Relaxed structures from a DFT study of these cases:
- the reaction Pb* + PMe3(g) → Pb(PMe3)* at a top Pb atom (originally bonded to 7 F) on β-PbF2(111)
- the reaction Pb(PMe3)* + 2 F* → Pb vacancy + PbF2(PMe3)(g) at a top Pb atom (originally bonded to 7 F) on β-PbF2(111)
- the reaction Pb* + 2 F* → Pb vacancy + PbF2(g) at a top Pb atom (originally bonded to 7 F) on β-PbF2(111)
- the reaction Pb* + 2 F* + PMe3(g) → Pb vacancy + PbF2(PMe3)(g) at a top Pb atom (originally bonded to 7 F) on β-PbF2(111)
- the etch reaction PbF2(s) + PMe3(g) → PbF2(PMe3)(g) of bulk PbF2 (Fm-3m)
- a top Pb atom (originally bonded to 7 F) carrying 1 PMe3 on β-PbF2(111)

They can include metastable forms and reference structures, such as a clean host or a free molecule. Learned potentials proposed many of the starting structures, and made any amorphous part.

A slab (C3F54H9PPb27), relaxed in r2SCAN+rVV10 with the first 18 atoms held:
94
Lattice="12.4969 0 0 6.2484 10.8226 0 0 0 27.5" pbc="T T F"
F 4.166 0.001 6.001
F 8.331 0.001 6
F 12.496 0.004 6
F 2.083 3.609 6.001
F 6.249 3.609 6
F 10.413 3.61 6.001
F 4.167 7.217 6
F 8.331 7.219 6
F 12.497 7.216 6.001
Pb 4.162 2.405 6.655
Pb 8.329 2.406 6.654
Pb 12.493 2.402 6.655
Pb 6.244 6.012 6.654
Pb 10.411 6.012 6.655
Pb 14.575 6.012 6.655
Pb 8.329 9.618 6.656
Pb 12.495 9.621 6.655
Pb 16.66 9.619 6.654
F 2.08 1.207 7.552
F 6.251 1.205 7.551
F 10.414 1.211 7.551
F 4.166 4.818 7.554
F 8.337 4.808 7.55
F 12.491 4.81 7.551
F 6.243 8.417 7.553
F 10.413 8.416 7.552
F 14.585 8.416 7.554
F 4.164 2.379 9.1
F 8.325 2.403 9.109
F 12.499 2.403 9.11
F 6.282 5.993 9.107
F 10.413 6.018 9.11
F 14.544 5.993 9.108
F 8.354 9.634 9.1
F 12.473 9.634 9.099
F 16.661 9.661 9.107
Pb 2.084 1.202 10.019
Pb 6.245 1.201 10.018
Pb 10.412 1.205 10.024
Pb 4.164 4.821 10.01
Pb 8.332 4.81 10.022
Pb 12.494 4.81 10.024
Pb 6.238 8.413 10.011
Pb 10.413 8.421 10.019
Pb 14.587 8.414 10.011
F 16.661 7.216 10.59
F 8.335 0.019 10.942
F 12.491 0.018 10.941
F 6.265 3.603 10.938
F 14.56 3.602 10.942
F 8.344 7.203 10.94
F 12.482 7.203 10.941
F 4.163 0.001 10.952
F 10.413 3.608 10.967
F 2.083 1.205 12.522
F 6.247 1.199 12.52
F 10.413 1.183 12.52
F 4.164 4.741 12.499
F 8.311 4.822 12.518
F 12.516 4.822 12.52
F 10.41 8.419 12.521
F 6.307 8.452 12.499
F 14.519 8.454 12.5
Pb 4.164 0.002 13.41
Pb 2.088 3.603 13.389
Pb 6.241 3.605 13.384
Pb 10.412 3.606 13.395
Pb 8.332 7.223 13.387
Pb 12.494 7.222 13.389
Pb 16.658 7.218 13.426
Pb 6.253 10.819 13.388
Pb 14.57 10.82 13.39
F 4.164 2.398 14.117
F 8.331 2.407 14.061
F 12.495 2.406 14.062
F 6.235 6.011 14.148
F 10.411 6.014 14.062
F 8.335 9.625 14.115
F 12.488 9.625 14.114
F 16.664 9.603 14.149
F 14.592 6.027 14.152
P 4.22 7.171 16.314
H 4.856 4.868 16.625
H 3.104 5.079 16.718
H 6.594 7.204 16.67
H 5.915 8.835 16.731
H 14.439 7.752 16.845
H 15.496 9.168 16.864
C 4.062 5.5 17.025
C 5.764 7.802 17.048
C 15.414 8.122 17.163
H 4.122 5.508 18.116
H 5.751 7.758 18.139
H 15.492 8.048 18.25

A molecule (C3F2H9PPb), relaxed in r2SCAN+rVV10:
16
C3F2H9PPb
Pb 2.01 -2.103 0.666
F 3.161 -0.699 -0.358
F 1.624 -0.847 2.305
P -0.056 -0.343 -0.129
C -1.378 -0.252 1.116
C 0.798 1.248 0.018
C -0.923 -0.248 -1.731
H -0.903 -0.245 2.097
H -2.028 -1.124 1.043
H -1.978 0.652 0.99
H 0.107 2.081 -0.129
H 1.242 1.292 1.012
H 1.608 1.285 -0.709
H -0.189 -0.205 -2.535
H -1.555 0.641 -1.78
H -1.542 -1.133 -1.876
